When an O atom (bonded to 2 In and 1 Ga; 3.82 Å from the defect) at interstitial H (charge -1; as a hydroxyl; nearest metals Ga at 2.7 Å, In at 2.7 Å, In at 2.8 Å, In at 2.9 Å and In at 3.1 Å) in amorphous 2:2:1 indium-gallium-zinc oxide is calculated with LAK on r2SCAN geometries (remark: such values missed their lab check; a learned potential made the glass; metals trap two of the electrons, and in HSE06 such forms are almost never as stable as charge +1), the C_Q(¹⁷O) is 3.28 MHz.
We ran LAK on r2SCAN geometries on an O atom (bonded to 2 In and 1 Zn; 3.89 Å from the defect) at interstitial H (charge +1; as a hydroxyl; nearest metals In at 2.5 Å, In at 2.6 Å, In at 2.7 Å, Zn at 2.9 Å and Ga at 3.2 Å) in amorphous InGaZnO4 of low density (4.75 g/cm³) (remark: such values missed their lab check; a learned potential made the glass) and found that its C_Q(¹⁷O) is 4.23 MHz.
When an O atom (bonded to 3 In; 3.06 Å from the defect) at an O vacancy (charge +2; the missing O was bonded to 3 In; nearest metals In at 2.2 Å, In at 2.2 Å, In at 2.8 Å, In at 3.3 Å and In at 3.6 Å) in amorphous In-Zn oxide (In:Zn = 2:1) is calculated with LAK on r2SCAN geometries (remark: such values missed their lab check; a learned potential made the glass; includes a lasting rearrangement of the glass), the C_Q(¹⁷O) is 2.99 MHz.
We ran HSE06 on r2SCAN geometries on an O atom (bonded to 1 In and 2 Ga; 2.94 Å from the defect) at an O vacancy holding two H (charge +2; as one H on metal and a hydroxyl; the missing O was bonded to 1 In and 2 Ga; nearest metals Ga at 1.8 Å, In at 2.1 Å, Ga at 2.2 Å, In at 3.3 Å and Ga at 3.6 Å) in amorphous InGaO_x (In/Ga = 1/2) (remark: such values missed their lab check; a learned potential made the glass; the structure isn't a minimum in HSE06) and found that its C_Q(¹⁷O) is 4.59 MHz.